Calculated properties

Crystal  System  Theory  Remark  Result
GeSe glass  reaction Ge-Ge + HF → Ge-F + H-Ge of one molecule with one Ge-Ge bond, at one 2.55 Å bond picked as typical, with the attacked Ge bonded to 2 Se and 2 Ge, and the leaving Ge to 3 Se and 1 Ge at angles of 105°, 115° and 132° to the bond, before the molecule comes  r2SCAN+rVV10  a learned potential made the glass  partial charge of the attacked germanium from Bader analysis 0.51 e; Bader charge on the leaving Ge atom 0.76 e
amorphous GeSe2  reaction Ge-Se + HBr → Ge-Br + H-Se of one molecule with one Ge-Se bond, at one 2.65 Å bond picked as typical, with the attacked Ge bonded to 3 Se, and the leaving Se to 3 Ge at angles of 97° and 105° to the bond, at the transition state  r2SCAN+rVV10  a learned potential made the glass; the attacked bond doesn't fully break  partial charge of the attacked germanium from Bader analysis 0.74 e; Bader charge on the leaving Se atom -0.59 e; Bader charge on the Br atom of the molecule -0.14 e; Bader charge on the transferred H atom 0.16 e